At the r²SCAN+rVV10 level, a sheet of MoS₂ (molybdenum disulfide) (bilayer, 0° twist, S at the hollow site) (remark: doubtful) shows an E_vac − E_VBM of 5.54 eV.
According to rev-vdW-DF2, a sheet of WSeTe (2L, parallel, top-layer Te over bottom-layer Se) (remark: doubtful) has an E_vac − E_VBM of 5.51 eV.